Simulation summary

With a mean-field microkinetic model on RPBE//rev-vdW-DF2 (worse than guessing on published processes), we obtain for thermal ALD of Ir on Ir(211) using CpIr(COD) and O₃ (doses: 10 Pa for 2 s then 100 Pa for 10 s, with 5 s purges, cod: 1,5-cyclooctadiene) (remark: this model missed its lab check; every site acts as a step edge in the model; the precursor already loosens a ligand as it lands; the model has no sink for the precursor's carbon, so any that stays limits growth; crowding rests on a rough rule; saturation is unsure, as dense layers rebuild the surface; etching; that may be false, as this functional puts deposition too far uphill; etching may be this functional's error) a net Ir deposition per ALD cycle at 100 °C of -6.6e+06 atoms/nm², a net Ir deposition per ALD cycle at 200 °C of -5.8e+06 atoms/nm², a net Ir deposition per ALD cycle at 300 °C of -5.3e+06 atoms/nm² and a net Ir deposition per ALD cycle at 400 °C of -4.9e+06 atoms/nm².